Simulation summary

With HSE06 hybrid DFT, we obtain for oxygen vacancy in amorphous In–Sn–Zn–O (In:Sn:Zn = 4:1:1) (mean over sites, Fermi level at the conduction band minimum, against ½O2) (remark: a learned potential made the glass; not checked against measurements) a formation energy (charge +2) of 1.83 eV.
Calculations on molecular O2 at an interstitial site in a-In-Ga-O (In:Ga atomic ratio 3:1) (at a site beside a void where it rests at charge 0 as a triplet O2 molecule, O–In bonds of 2.36 Å and 2.50 Å, Fermi level at the conduction band minimum, against O2 gas) with HISS (remark: a learned potential made the glass; not checked against measurements, and a related check on crystals missed; without dispersion; one site in one model; includes a lasting rearrangement of the glass) yield a formation energy (charge -1) of -0.51 eV and a formation energy (charge -2) of -1.10 eV.
With HISS, we obtain for interstitial O in amorphous In-Ga-Zn-O with an In:Ga:Zn atomic ratio of 1:4:1 (site that relaxes to a peroxide ion in charge state 0, with one O bonded to Ga at 1.90 Å and Zn at 2.00 Å and the second O to two Ga at 2.00 and 2.18 Å, EF = E_CBM, μ referenced to ½O2) (remark: a learned potential made the glass; not checked against measurements, and a related check on crystals missed; one site in one model; a lower form exists) a formation energy (charge -2) of -3.07 eV.
Calculations on CF2CCHC(CF2)O adsorbed on Al/Cu-terminated θ-CuAl2 (101) slab with RPBE//rev-vdW-DF2 (remark: the same calculation in rev-vdW-DF2 missed its lab check) yield a formation energy (against H2O(g), CH4(g), HF(g) and H2(g)) of 10.80 eV.
Calculations on CH3NC adsorbed on Ni-terminated δ-Ni2Si(100) (axes b < a < c) precovered with 15.3 Si per nm² (1.05 nm² cell) with r²SCAN+rVV10//rev-vdW-DF2 (remark: the same calculation in rev-vdW-DF2 missed its lab check on clean surfaces) yield a formation energy (against CH4(g), NH3(g) and H2(g)) of 3.07 eV and a change in adsorption energy from the clean surface (positive if weaker) of 0.40 eV.
Calculations on interstitial silicon near the interface of SiO2 on Si3N4 (2.3 Å into the amorphous Si3N4 from interface 1, bonded to 2 N at charge +2, bonded to 1 N + 3 Si at charge -2, Fermi level at the VBM of amorphous Si3N4, against Si) with HSE06 hybrid DFT (remark: one site in one model; its rebonding leaves an atom further out short of a bond; not checked against measurements) yield a formation energy (charge +1) of 0.04 eV.
With optB88-vdW//rev-vdW-DF2, we obtain for SiH3SiHSiH3 adsorbed on Co/Si-terminated CoSi(100) precovered with 3.2 Me-amd per nm² (1.56 nm² cell, Me-amd: N,N'-dimethylacetamidinate) (remark: the same calculation in rev-vdW-DF2 missed its lab check on clean surfaces; the layer has a lower arrangement that the search missed) a formation energy (against SiH4(g) and H2(g)) of 0.26 eV.
With HISS, we obtain for V_Si near the Si2N2O/Si(001) interface (0.9 Å into the Si from interface 2, at a site bonded to 1 N + 1 O + 2 Si, Fermi level at the VBM of Si, against Si) (remark: one site in one model; the carrier is trapped on other atoms nearby; not checked against measurements) a formation energy (charge -1) of 4.05 eV.
Calculations on V_O in a-In-Sn-O (In:Sn = 5:1) (mean over sites, Fermi level at the conduction band minimum, against ½O2) with HSE06 (relaxed in HSE06) (remark: a learned potential made the glass; not checked against measurements; some of its traps are shallow in r2SCAN, and may ionise in a larger cell; at some sites another trap is over 1 eV lower) yield a formation energy (charge 0) of 3.29 eV.
With r2SCAN meta-GGA, we obtain for oxygen vacancy in amorphous In–Mg–Zn–O (In:Mg:Zn = 3:1:2) (mean over sites, Fermi level at the conduction band minimum, against ½O2) (remark: a learned potential made the glass; not checked against measurements) a formation energy (charge +2) of 2.36 eV.
Calculations on COOH on Rh(111) in the presence of preadsorbed acac (1.3 ligands/nm²) (1.57 nm² cell, acac: acetylacetonate) with optB88-vdW//rev-vdW-DF2 (remark: the same calculation in rev-vdW-DF2 missed its lab check on clean surfaces) yield a formation energy (against H2O(g), CH4(g) and H2(g)) of 0.84 eV.
With rev-vdW-DF2, we obtain for NH2 on CH2CHCH2-precovered Ir(111) (1.9 CH2CHCH2/nm²) (cell cross-section 1.03 nm^2) (remark: this method missed its lab check on clean surfaces) a formation energy (against NH3(g) and H2(g)) of -0.30 eV and a change in adsorption energy from the clean surface (positive if weaker) of 0.20 eV.
Calculations on a Ge vacancy near the interface of SiO2 on Si0.5Ge0.5(001) strained to Si (2.0 Å into the Si0.5Ge0.5 from interface 2, at a site bonded to 1 Ge + 3 Si, Fermi level at the VBM of Si0.5Ge0.5, against Ge) with HISS (remark: one site in one model; the defect moves or rebonds away from this site; not converged with the cell's size; not checked against measurements) yield a formation energy (charge +2) of 4.10 eV and a formation energy (charge +1) of 3.50 eV.
Calculations on OH adsorbed on Mo(110) precovered with 2.3 (EtCp) per nm² (1.75 nm² cell) with rev-vdW-DF2 (remark: this method missed its lab check on clean surfaces) yield a formation energy (against H2O(g) and H2(g)) of -1.18 eV.
With rev-vdW-DF2, we obtain for adsorbed CHOH on Ru(0001) bearing 1.3 preadsorbed 2,4-dimethylpentadienyl (dmpd) groups per nm² (1.59 nm² cell, dmpd: 2,4-dimethylpentadienyl) (remark: this method missed its lab check on clean surfaces; an adsorbed state may be short-lived) a formation energy (against CH4(g), H2O(g) and H2(g)) of 1.31 eV.
Calculations on a near-interface V_In at the cation-terminated In0.5Ga0.5As(001)/Al2O3 interface (0.3 Å into the In0.5Ga0.5As from interface 2, the lower cation-terminated (001) face of In0.5Ga0.5As against Al2O3, at a site bonded to 2 As + 3 O, Fermi level at the VBM of In0.5Ga0.5As, against tetragonal In) with r2SCAN meta-GGA (remark: one site in one model; includes a wider rearrangement of the stack; not converged with the cell's size; not checked against measurements) yield a formation energy (charge -1) of 3.00 eV.